First-principles data

[r2SCAN+rVV10] clean Si(111)-2×2 adatom surface, reaction H2Se(g) → SeH* + H* (dissociative adsorption; SeH goes to the Si adatom and H to the Si rest atom) at an adatom and the nearest rest atom (bare Si and bare Si), in-plane supercell area 1.54 nm²: new Se-Si bond length in the product = 2.30 Å, new H-Si bond length in the product = 1.49 Å